First-principles data

a free-standing (111) film of 6 cation layers cut from polar orthorhombic (Pca21) Hf0.5Zr0.5O2, polar axis c, Hf and Zr in alternate planes, with 1 × (OH⁻ added on the positive face and H⁺ added on the negative face), doped with 2 La for Hf and 1 O vacancy per 45 Å² cell, dopants in the outermost cation layer at the polarization's positive face / r2SCAN+rVV10 (remark: not checked against measurements; sensitive to the arrangement of H) / vacuum-level offset of the doped film minus that of the undoped film (positively polarized surface relative to negatively polarized surface) -1.31 eV
isolated slab with 6 metal-atom layers built from bulk ferroelectric Pca21 Hf0.5Zr0.5O2 in the (001) orientation, polar along c, Hf and Zr alternating plane by plane, 1×2 supercell, 2 OH⁻ added to the positive end and 2 H⁺ added to the negative end of the polarization, 1 Zn replacing Hf and 1 missing O per 53 Å² cell, dopants placed in the middle layers / r2SCAN+rVV10 (remark: not checked against measurements; the doped film is only metastable; includes a rearrangement of a face; sensitive to the arrangement of H; its sign can depend on which middle layer the dopants took) / vacuum-level offset of the doped film minus that of the undoped film (positively polarized surface relative to negatively polarized surface) -0.33 eV
isolated slab with 6 metal-atom layers built from bulk ferroelectric Pca21 HfO2 in the (111) orientation, polar axis c, with 1 × (OH⁻ added on the positive face and H⁺ added on the negative face), doped with 1 Ti for Hf per 45 Å² cell, dopants in the middle layers / LDA on r2SCAN+rVV10 geometries (remark: not checked against measurements; sensitive to the arrangement of H; its sign can depend on which middle layer the dopants took) / vacuum-level offset of the doped film minus that of the undoped film (positively polarized surface relative to negatively polarized surface) -0.06 eV